Simulation summary

Within SevenNet-0 (machine-learned potential), bismuth orthoniobate in No. 13 is found to have a bulk elastic modulus of 80 GPa.